Simulation summary

PBEsol gives an intermetallic CoFe(110) slab in #221 (5.9 Å slab) a mean distance to the nearest neighbour of 2.387 Å, a distance between the film's outermost nuclei of 3.990 Å and a shortest distance between two atoms of 2.351 Å.
PBEsol predicts that an intermetallic Ti3Ag(111) slab in #221 (11.7 Å slab) has a surface energy of 1.90 J/m².
PBEsol gives ordered W0.75Mo0.25O3 in #75 a lattice constant a of 5.241 Å and a lattice constant c of 7.882 Å.
PBEsol predicts that a (110)-oriented slab of ordered Sc0.5In0.5N (approx. thickness: 9 Å, orientation: {100} (parent cubic basis)) has an ionization potential of 3.88 eV.
PBEsol predicts that ScGaB2N4 in #5 has a volume of 8.5 Å³ per atom.
SevenNet-0 (machine-learned potential) predicts that the (010) surface of PdPt2Co3O6 in C2/m (4.2 Å film) has a surface energy of 0.73 J/m².
PBE+D3(BJ) gives a two-dimensional crystal of Hf3ZrS5Se3 in #6 (layer count 2) a mean electron mass of 0.35 electron masses.
PBE0@PBE gives the (11-20) face of strontium lead chloride SrPbCl4 in #166 (7.5 Å slab) a computed band gap of 5.52 eV.
PBEsol gives a neutral vacant indium site (site 1 of 2) in indium gallium aluminum arsenide InGaAlAs3 in #25 (24-atom supercell, referenced to the pure elements) (remark: doubtful: it includes the strain energy of another functional's geometry) a defect formation energy of 2.95 eV.
PBE gives a two-dimensional crystal of VSSe a density of states within about 0.4 eV of the Fermi level of 0.584 states/eV per atom, a spin polarisation near the Fermi level of 13.06 % and a largest spin moment on one atom of 0.729 μB.
PBE gives a selenium substitutional on sulfur in CsRbSCl6 in #216 (1/4 substitution) a computed widest gap near the Fermi level of 2.228 eV and a computed gap between filled and empty levels of 2.228 eV.
PBE gives an ordered Ge0.5Si0.5O2(010) slab in #14 (8.6 Å slab) an electron affinity of 5.60 eV.